Calculated properties

amorphous SiO$_{2}$ with 4.1×10¹⁴ OH/cm², dicarbonyl(cyclopentadienyl)cobalt adsorbed on a full inhibitor layer of bis(dimethylamino)dimethylsilane (bound by SiMe2(NMe2)2 + H* → SiC4H12N* + C2H7N; 2.1 per nm²), A = 1.45 nm² per cell / transition-state theory on rev-vdW-DF2//r2SCAN+rVV10 (remark: not checked against measurements; one patch of a glass that a learned potential made; the slab has a lower form; with estimated vibrations) / Arrhenius activation energy of molecular desorption at 250 °C: 0.49 eV / lg(k$_{des}$/s⁻¹), molecular desorption, T = 150 °C: 11.3 / lg(k$_{des}$/s⁻¹), molecular desorption, T = 250 °C: 12.5